Computed values

LAK on r2SCAN geometries predicts that an O atom (neighbours In at 2.07 Å (which has 5 O), In at 2.11 Å (5 O), In at 2.15 Å (6 O); 2.51 Å from the defect) at an O vacancy holding one H (charge -1; as H on metal; the missing O was bonded to 1 In, 1 Ga and 2 Zn; nearest metals Ga at 1.7 Å, Zn at 1.9 Å, In at 2.4 Å, Zn at 2.5 Å and Ga at 3.5 Å) in melt-quenched amorphous InGaZnO₄ (quench rate 3 K/ps) (remark: such values missed their lab check; a learned potential made the glass; it may ionize in a larger cell; metals trap two of the electrons, and in HSE06 such forms are almost never as stable as charge +1) has a quadrupole coupling C_Q of ¹⁷O of 5.76 MHz and a field-gradient asymmetry η of 0.18.